Calculated properties

When an O atom (bonded to C, and to 2 In of the surface) of intact adsorbed HCOOH on clean In2O3(111) (bixbyite, space group Ia-3) (coverage 0.56 × 10¹⁴ cm⁻²) is calculated with HSE06 ΔSCF on r²SCAN+rVV10 geometries (remark: not checked against measurements; at best metastable, as a reacted form is lower; a bond of the surface opens), the ΔBE(O 1s) vs. O bonded to C in HCOOH(g) is -3.12 eV.
When a single La interstitial in densified amorphous SiO2 (averaged over cells with only the lowest-energy site of each counted) is calculated with r²SCAN+rVV10 on r²SCAN geometries (remark: not checked against measurements; the glass is a bond-switching model), the (+3/+1) CTL above the VBM is 2.63 eV and the (+1/0) CTL above the VBM is 5.04 eV.
We ran PBEsol ΔSCF on r²SCAN geometries on Hf on La's site next to Sr on La's site in hexagonal La2O3 (space group P-3m1) (charge -2, on the O site with 4 La at 2.37 to 2.45 Å, atom: O with 1 Hf at 2.16 Å, 3 La at 2.59 to 2.79 Å and 1 Sr at 2.88 Å, 2.2 Å from the defect) (remark: such values missed their lab check) and found that its oxygen 1s core-electron binding energy minus its value at the same site in the defect-free lattice is 0.20 eV and its O 1s core-level binding energy shift relative to the average over O sites in the perfect crystal is -0.06 eV.
When a complex of substitutional aluminum on the silicon site and substitutional fluorine on the oxygen site in zircon (ZrSiO4) (in the q = 0 charge state) is calculated with DFT (r2SCAN), the Q_O (Bader, single atom at r = 3.3 Å from the defect centre) is -1.49 e, the Q_Zr (Bader, single atom at r = 3.5 Å from the defect centre) is 2.75 e, the 2-atom average of the O net atomic charge (Bader) at 3.7 Å from the defect center is -1.48 e, the 2-atom average of the Zr net atomic charge (Bader) at 3.9 Å from the defect center is 2.74 e, the Q_O (Bader, single atom at r = 4.1 Å from the defect centre) is -1.49 e and the Q_O (Bader, single atom at r = 4.9 Å from the defect centre) is -1.47 e.
We ran HSE06-D3(BJ)//r²SCAN+rVV10 on the reaction Co* + 2 Cl* + HNMe2(g) → CoCl(NMe2)(g) + HCl(g) at the added Co atom (originally bonded to 4 Cl) on CoCl2(10-14) carrying one additional CoCl2 formula unit (1.49 nm² supercell) (remark: r2SCAN+rVV10 missed its lab check on which materials etch) and found that its overall reaction energy per removed atom is 2.43 eV.
When As diffusion in bulk Rh is calculated with DFT-PBEsol (remark: the same calculation in r2SCAN missed its lab check), the energy of substitutional As relative to the lowest-energy As configuration there is 0.00 eV and the energy of the As_Rh–v_Rh pair above the most favourable As configuration there is 1.65 eV.
We ran RPBE on the isolated Al adatom on Ir(111) at an A step (square microfacet) and found that its E(step foot) − E(terrace) is -1.286 eV.
We ran DFT-PBEsol on antipolar orthorhombic (Pbca) HfO2 with uncompensated vacancies on 3.12% of the O sites (clamped to the polar phase's (111) plane at +2% biaxial strain, in its own lowest orientation, Hf32O62 cell) (remark: not checked against measurements) and found that its pseudocubic short-axis length is 5.045 Å, its bpc (apc ≤ bpc ≤ cpc) is 5.063 Å and its long-axis lattice parameter of the pseudocubic cell is 5.264 Å.
We ran LAK ΔSCF on r²SCAN geometries on amorphous indium gallium zinc oxide with an atomic ratio of In:Ga:Zn = 1:2:1 (quenched sample no. 6, free of defects) (remark: such values missed their lab check; a learned potential made the glass) and found that its shift in mean XPS binding energy difference (O 1s − In 3d), referenced to crystalline In2O3 is 0.21 eV, its Δ(ΔBE) vs. crystalline β-Ga2O3 (mean O 1s BE minus mean Ga 2p BE) is -0.24 eV and its shift in mean XPS binding energy difference (O 1s − Zn 2p), referenced to crystalline ZnO is -0.28 eV.
We ran HSE06 on r²SCAN geometries on a Ga atom (bonded to 4 O at 1.80 to 1.87 Å) (the lower in coupling of 2 such) in amorphous In-Ga-Zn oxide (In:Ga:Zn = 1:4:1) (defect-free, quenched sample 6) (remark: such values missed their lab check; a learned potential made the glass; the sign means little, as η is near 1) and found that its ⁷¹Ga QCC (C_Q) is 16.5 MHz.
When an O atom (neighbours Ga at 1.85 Å (which has 5 O), In at 2.16 Å (6 O), In at 2.23 Å (6 O)) in amorphous In-Ga-Zn oxide (In:Ga:Zn = 3:2:1) (defect-free, quenched sample 3, 1 eV broadening, energy scale calibrated to ZnO's measured peak) is calculated with r²SCAN with half a core hole (remark: not checked against measurements; a learned potential made the glass), the absolute height of the 1st of 3 peaks in the oxygen K-edge absorption spectrum is 0.73 Mb, the absolute height of the 2nd of 3 peaks in the oxygen K-edge absorption spectrum is 1.02 Mb and the O K-edge NEXAFS cross section at the 3rd of 3 maxima is 0.44 Mb.
When Pca21-phase Hf0.5Zr0.5O2 doped with 6.25% La and 6.25% Gd (cation-site basis) and containing 3.12% compensating O vacancies (O-site basis) (fully relaxed, single Hf14Zr14La2Gd2O62 SQS) is calculated with hybrid DFT (HSE06) (remark: not checked against measurements), the cell parameter a is 5.291 Å, the unit-cell dimension along the b axis is 5.106 Å and the c is 5.161 Å.